Task: estimate the r2SCAN result for CuAu6Al3 in P21/m.
Answer: Cu-3d N(E_F) per eV per Cu atom 0.091, Au-5d N(E_F) per eV per Au atom 0.073 and Al-3p N(E_F) per eV per Al atom 0.34

Task: estimate the r2SCAN+rVV10 result for SbTe3 in C2/m.
Answer: interband part of Im ε(ω) at a photon energy of 3 eV 1.9 and interband part of Im ε(ω) at a photon energy of 5 eV 0.71